Calculated properties

The (100) surface of Ba2Cu3O5 (Cmmm) (film thickness 5.9 Å) was studied in DFT-LDA (remark: doubtful: it includes the strain energy of another functional's geometry), where its surface energy γ equals 1.0 J/m².
The (100) surface of Pd3InSn2 (Cmcm) (film thickness 12.2 Å) was studied in r2SCAN+SOC (remark: doubtful: it includes the strain energy of another functional's geometry), where its surface energy γ equals 1.1 J/m².